At the r2SCAN+rVV10 level, a Ti atom (bonded to 4 Br, and to O of the surface) of intact adsorbed TiBr4 on α-cristobalite SiO<sub>2</sub>(101) surface with 4.9 single silanol groups per nm² (coverage = 0.61/nm2) shows a min. Ti-Br bond distance of 2.34 Å, a max. Ti-Br bond distance of 2.40 Å, a r(Ti_ads–O_surf) of 2.24 Å and a vertical position with respect to the top non-H surface atom prior to adsorption of 2.2 Å.
According to r2SCAN+rVV10, a Ti atom (in Br3Ti; bonded to 3 Br, and to Ru and 2 Al of the surface) of reacted TiBr4 (split into Br3Ti (on Al and Ru) and Br (on Ru)) on bare RuAl(110) (coverage 1.00 per nm²) (remark: other products may be lower) has a min. Ti-Br bond distance of 2.50 Å, a max. Ti-Br bond distance of 2.54 Å, a r(Ti_ads–Ru_surf) of 2.13 Å, a r(Ti_ads–Al_surf) of 3.13 Å and a vertical position with respect to the top non-H surface atom prior to adsorption of 2.1 Å.